[SCAN] Li2TlAsS4 (I-42m), +0.5% biaxial strain in the (100) plane: electron effective mass = 0.87 electron masses
[r²SCAN] HgZnS2 (R3m): formation energy = -0.5 eV per atom
[EAM (force field)] Al2W (P6422, #181), external pressure of 4 GPa: volume = 16 Å³ per atom
[GGA-PBEsol] Ga3AlAg4Se8 (C2, #5), lattice fixed to that of Ag4AlGa3S8 (remark: doubtful: the cells may differ in a second way, such as a distortion that only some of them made, so their differences needn't come from the stated change): hole mass (harmonic mean over directions) = 0.437 m_e